wolframite-type InO4Ta / r2SCAN with the gap of HSE06, with independent particles / highest principal long-wave refractive index 2.09 / energy of the single oscillator that stands for its dispersion 9.3 eV
trigonal BBiO5Si (P3_1, trigonal) / r2SCAN with the gap of HSE06, with independent particles / highest principal long-wave refractive index 1.99 / energy of the single oscillator that stands for its dispersion 9.1 eV
monoclinic B2O5Sn (P2_1/c, monoclinic) / r2SCAN with the gap of HSE06, with independent particles / highest principal long-wave refractive index 1.90 / energy of the single oscillator that stands for its dispersion 10.3 eV
trigonal AlCNSi (P3m1, trigonal) / r2SCAN with the gap of HSE06, with independent particles / highest principal long-wave refractive index 2.26 / energy of the single oscillator that stands for its dispersion 9.0 eV
rhombohedral AlS3Si (R-3, rhombohedral) / r2SCAN with the gap of HSE06, with independent particles / highest principal long-wave refractive index 2.60 / energy of the single oscillator that stands for its dispersion 6.5 eV
CdBe2Te3 (Cmc21) / r2SCAN+rVV10 with the gap of HSE06, with independent particles / highest principal long-wave refractive index 2.67 / energy of the single oscillator that stands for its dispersion 5.5 eV
tetragonal Ge2O6Sn (P4_2/mnm, tetragonal) / r2SCAN with the gap of HSE06, with independent particles / highest principal long-wave refractive index 1.98 / energy of the single oscillator that stands for its dispersion 10.9 eV
monoclinic LiO18Sn5Sr3Y3 (P2_1/m, monoclinic) / r2SCAN with the gap of HSE06, with independent particles / highest principal long-wave refractive index 1.98 / energy of the single oscillator that stands for its dispersion 10.0 eV
triclinic Al2MgO10Si3 (P-1, triclinic) / r2SCAN with the gap of HSE06, with independent particles / highest principal long-wave refractive index 1.68 / energy of the single oscillator that stands for its dispersion 15.0 eV
Ca2BN2Cl (R-3m) / r2SCAN with the gap of HSE06, with independent particles / highest principal long-wave refractive index 1.94 / energy of the single oscillator that stands for its dispersion 8.4 eV
trigonal Be2Ga4O14SiSn2 (P3_1, trigonal) / r2SCAN with the gap of HSE06, with independent particles / highest principal long-wave refractive index 1.86 / energy of the single oscillator that stands for its dispersion 11.5 eV
rhombohedral B2MgO6Sn (R-3, rhombohedral) / r2SCAN with the gap of HSE06, with independent particles / highest principal long-wave refractive index 1.76 / energy of the single oscillator that stands for its dispersion 12.4 eV